Q: What does r²SCAN+rVV10 give for KPt2Se3 in R-3m?
A: The elastic constant (C11) is 89.2 GPa, the elastic constant (C12) is 32.6 GPa, the elastic constant (C13) is 19.7 GPa, the elastic constant (C33) is 34.9 GPa, the elastic constant (C44) is 11.0 GPa and the elastic constant (C14) is -2.0 GPa.

Task: estimate the r²SCAN+U result for brandtite (Ca2Mn(AsO4)2·2H2O).
Answer: elastic constant (C44) 28.4 GPa, elastic constant (C55) 51.5 GPa, elastic constant (C66) 37.3 GPa, elastic constant (C15) 5.8 GPa, elastic constant (C25) 7.4 GPa and elastic constant (C35) -4.5 GPa

Q: What does r²SCAN+rVV10 give for C12H10BiI3N2 in P-1?
A: The elastic constant (C45) is -1.5 GPa, the elastic constant (C46) is 0.2 GPa and the elastic constant (C56) is 0.1 GPa.

Q: What does r²SCAN+rVV10 give for As4Se8Si in F-43m?
A: The elastic constant (C11) is 47.7 GPa, the elastic constant (C12) is 37.6 GPa and the elastic constant (C44) is 10.8 GPa.

Q: What does r2SCAN give for Ba2RhPdIn4 in Amm2?
A: The elastic constant (C44) is 22.7 GPa, the elastic constant (C55) is 24.5 GPa and the elastic constant (C66) is 43.2 GPa.

Task: estimate the r²SCAN+U result for MgMn2O12V4 in C2.
Answer: elastic constant (C44) 29.2 GPa, elastic constant (C55) 32.6 GPa, elastic constant (C66) 43.7 GPa, elastic constant (C15) 12.8 GPa, elastic constant (C25) -1.7 GPa and elastic constant (C35) -4.9 GPa

Task: estimate the r²SCAN+rVV10 result for C6H8N12Zn in P-1.
Answer: elastic constant (C24) 0.4 GPa, elastic constant (C25) -0.9 GPa, elastic constant (C26) 0.3 GPa, elastic constant (C34) 0.3 GPa, elastic constant (C35) 4.3 GPa and elastic constant (C36) -0.8 GPa

Q: What does r2SCAN give for Bi2Ga2Al2O9 in Pbam?
A: The elastic constant (C44) is 75.0 GPa, the elastic constant (C55) is 54.8 GPa and the elastic constant (C66) is 87.1 GPa.